DFT results

crystal  symmetry  method  result
orthorhombic RbAg2ZnF5  Immm  DFT-r2SCAN  hole mass (along b) 1.8 m_e; hole mass (along a) 11 m_e; hole mass (along c) 15 m_e
Ti6In2C  Fm-3m  DFT-r2SCAN  electrons per atom (filled shells, C 2p) 3.4; band centre from the Fermi level (filled shells, C 2p) -3.68 eV
monoclinic Li2CoGeS4  Pc  DFT-r2SCAN  mean spins with what they induce (Co) 3 μB
LuBiO4  P2/c  DFT-r2SCAN  hydrostatic bulk modulus 139 GPa
trigonal MgTiTeO6  P-31c  DFT-r2SCAN  mean Bader charge (Mg) 1.79 e; mean Bader charge (Ti) 2.36 e; mean Bader charge (Te) 3.45 e; mean Bader charge (O) -1.27 e
triclinic SrCuNpO5  P-1  DFT-r2SCAN  nearest neighbours (Cu–O) 1.83 Å; nearest neighbours (Np–O) 1.89 Å; nearest neighbours (Sr–O) 2.50 Å
triclinic Hg4InBr  P-1  DFT-r2SCAN  reflectance (450 nm) 52 %; reflectance (550 nm) 50 %; reflectance (633 nm) 52 %; reflectance (650 nm) 53 %
monoclinic La2IrSn2  C2/m  DFT-r2SCAN  interband ε2 (3 eV) 12; interband ε2 (5 eV) 8.8